Q: What does r2SCAN+SOC give for electrons in BaS3 (P-421m)?
A: The maximum PF/τ at 300 K is 8.2 ×10¹⁰ W/(m K² s), the maximum PF/τ at 600 K is 27 ×10¹⁰ W/(m K² s) and the maximum PF/τ at 900 K is 46 ×10¹⁰ W/(m K² s).

Q: What does HSE06+SOC give for electrons in FeRuP4 (P2/m)?
A: The thermopower S with 1e+18 carriers/cm³ at 600 K is -625 μV/K, the thermopower S with 1e+19 carriers/cm³ at 600 K is -427 μV/K, the thermopower S with 1e+20 carriers/cm³ at 600 K is -236 μV/K and the thermopower S with 1e+21 carriers/cm³ at 600 K is -88 μV/K.